Calculated properties

A Ga atom (bonded to 4 O; 3.59 Å from the defect) at interstitial H (charge -1; as H on metal; nearest metals Zn at 1.7 Å, In at 1.9 Å, Zn at 2.9 Å, In at 2.9 Å and In at 3.4 Å) in a-InGaZnO4 at a low density of 5.53 g/cm³ was studied in r2SCAN (remark: not checked against measurements; a learned potential made the glass; usually not the lowest form at this charge; without the cell's charged background, about 0.2 eV higher per unit of positive charge; with the core hole its sign may differ), where its initial-state gallium 1s core-electron binding energy minus its mean value in the film without defects equals 0.24 eV and its initial-state contribution to the Ga 1s binding energy shift, referenced to the same atom with no defect present equals -0.01 eV.